Computed values

According to HSE06 hybrid DFT, chalcopyrite CaGeN2 has a theoretical electronic band gap of 4.0 eV. At the r2SCAN meta-GGA level, Sc3Ca4N5 in R-3m, rhombohedral shows a G-modulus of 28 GPa and an E of 74 GPa. According to r2SCAN+U, VNi2O4F in P21/c, monoclinic has a G-modulus of 40.5 GPa and an E of 105 GPa. At the r2SCAN meta-GGA level, the (021) face of CuNb3B3 in Cmcm, orthorhombic shows a surface formation energy of 3.2 J m-2. At the r2SCAN meta-GGA level, Mo2RuAl4B2 in Pmmm shows a theoretical electronic band gap of 0.0 eV. According to r2SCAN meta-GGA, the (001) face of Mo3Ta in Imma, orthorhombic has a work function of 4.7 eV. According to r2SCAN+U, VBO4 in P2/c has an atomic volume of 12 Å³/atom. At the r2SCAN meta-GGA level, the (10-1) face of Nb6C5N in C2/m, monoclinic shows a surface formation energy of 1.6 J m-2. At the r2SCAN+rVV10 level, SnPbGeTe3 in P3m1, trigonal shows a density of 7.00 g/cc and a cohesive energy (E_coh) of 3.27 eV/atom. According to r2SCAN+U, GaMnBiO5 in Pbam, orthorhombic has a formation energy of -1.8 eV/atom. According to r2SCAN, with independent particles, Re3C in R-3c, rhombohedral has a film extinction coefficient at 365 nm of 3.12 and a film refractive index at 365 nm of 3.30. At the HSE06 with spin-orbit coupling where it matters level, suredaite (SnPbS3) (carriers: electrons) shows an electron band mass of 0.53 mₑ. At the DFT (PBEsol) level, Zn4Cu9Sr in I4/mcm, tetragonal (compare: mixture) shows a volume calculated with the PBEsol functional of 14.02 Å³/atom and an energy of formation ΔEf (GGA-PBEsol) of -0.104 eV/atom. According to r2SCAN+rVV10, Mo4Ga3Se11 in P321, trigonal has an atomic volume of 23 Å³/atom. According to Eliashberg theory (on r2SCAN's linear response, with PBEsol's spin-orbit correction), TaNbC2 in R-3m (spin-orbit: if heavy) has a Tc (iso. Eliashberg, r2SCAN, incl. any SOC correction) of 12.8 K, a superconducting transition temperature from anisotropic Eliashberg theory in r2SCAN, including any correction for spin-orbit coupling of 13.2 K, a λ of 0.93, an α²F-weighted log-average phonon energy from r2SCAN, including any correction for SOC of 22.9 meV, a Sommerfeld coefficient γ (r2SCAN, SOC-corrected where applicable) of 5.80 mJ/(mol K²) and a defect-free London length λL calculated with r2SCAN, including the spin-orbit correction if any of 38 nm. At the HSE06 hybrid DFT level, CuNOF4 in I4cm, tetragonal shows a theoretical electronic band gap of 4.1 eV. At the r2SCAN meta-GGA level, Fe3Sb in Pm-3n shows a formation energy of 0.1 eV/atom. At the HSE06 with spin-orbit coupling where it matters, over all directions level, GeSbS in P2221 (carriers: electrons) shows an electron band mass of 0.60 mₑ. According to r2SCAN meta-GGA, Eu2Cu9In8 in R-3m has a density of 8.67 g/cc, an energy above the lowest-energy combination of other phases of 54 meV atom⁻¹, a cohesive energy (E_coh) of 3.26 eV/atom and an electronic density of states at the Fermi level N(EF) of 0.47 per eV per atom. At the r2SCAN meta-GGA level, TiMgSb2O8 in Cmmm, orthorhombic shows a density of 5.53 g/cc, an energy above the lowest-energy combination of other phases of 23 meV atom⁻¹ and a cohesive energy (E_coh) of 5.13 eV/atom. According to r2SCAN meta-GGA, SnZrO4 in Cmmm, orthorhombic (temperature: 300) has a c-axis κ_lat at 300 K from first-principles Boltzmann transport (r²SCAN) of 39.28 W/(m·K). According to r2SCAN meta-GGA, AlCr(BO3)2 in R-3 has a formation energy of -2.7 eV/atom. According to r2SCAN+rVV10, Pd2P3S in Pbcn has a bulk modulus B0 of 91 GPa. According to Boltzmann equation in r2SCAN, with Be's mass set to 22.2, wurtzite beryllium selenide (temperature: 300, mass of: Be, mass: 22.2) has a wave-like tunneling fraction of the lattice thermal conductivity at 300 K from the Boltzmann transport equation in r2SCAN with the mass of one element altered of 0.06 %, a four-phonon scattering fraction for heat-carrying modes at 300 K from the Boltzmann transport equation with r2SCAN and an altered atomic mass for one element of 6.1 %, a phonon mean free path at 50% cumulative lattice thermal conductivity at 300 K (BTE, r2SCAN, one element's mass changed) of 154.4 nm, a r2SCAN phonon thermal conductivity in the a direction at 300 K from Boltzmann transport theory with one element's mass artificially altered of 53.23 W/(m·K), a b-direction κph at 300 K from the Peierls–Boltzmann equation at the r²SCAN level, with one element assigned a different atomic mass of 53.23 W/(m·K) and a r²SCAN Boltzmann transport lattice thermal conductivity κ_lat along c at 300 K with an artificial mass for one element of 51.43 W/(m·K).